Computed values

When KTi₂O₃ in P-3m1 is calculated with PBEsol, the density is 4.51 g/cm³, the energy above competing phases is 122 meV/atom and the states at Fermi level is 0.40 per eV per atom.

When Ag$_7$Ga$_6$Te$_{13}$ in C2, monoclinic is calculated with r²SCAN, the volume is 30.7 Å³ per atom.

When ZrNbSi in P4/nmm, tetragonal is calculated with r²SCAN, the magnetic moment is 0.00 μB per atom.

When CaZnSe$_2$ in P3m1, trigonal is calculated with r2SCAN+rVV10, the formation energy is -1.42 eV per atom.

When interstitial H in Be3WN4 in I-42m is calculated with the study of a defect in HSE06 (with r2SCAN+rVV10's lattice and size correction), the interstitial hydrogen's donor level below the conduction-band bottom, by HSE06 is 0.85 eV, the defect's acceptor level by HSE06, above the valence-band top is 3.57 eV, the defect's deepest level by HSE06, from the nearer band edge is 0.85 eV and the formation energy of interstitial H⁺ at the valence-band top, from H2 gas, by HSE06 is -0.93 eV.

When LiAg$_{24}$Ca$_7$F$_{48}$ in Cm, monoclinic is calculated with HSE06, the volume is 16.4 Å³ per atom.

We ran r²SCAN on GdAg$_9$Au$_{17}$ in Cm, monoclinic and found that its bulk modulus is 127 GPa.

When FeCo$_2$Si$_3$ in Pnma, orthorhombic is calculated with r²SCAN, the shear modulus is 116 GPa and the Young's modulus is 287 GPa.

When the (100) surface of CdF2·2H2O in I-4m2 is calculated with r2SCAN+rVV10, the ionization energy is 8.15 eV.

We ran r²SCAN on interstitial H in WCo$_5$ in P6$_3$/mmc, hexagonal and found that its binding energy of one added H atom is 0.07 eV, its volume that one added H atom takes up is 1.7 Å³, its change of the cell's net moment with one H atom added is -0.69 μB and its net moment lost on adding one H atom is 0.69 μB.

When a neutral vacancy on the O sublattice in FeGa$_7$(BAs$_4$O$_{16}$)(AsO$_4$)$_5$ in C2, monoclinic (O-rich) is calculated with r2SCAN+U, the formation energy is 2.48 eV.

We ran r2SCANh on CsSnIO6 in P312 and found that its volume is 18.3 Å³ per atom.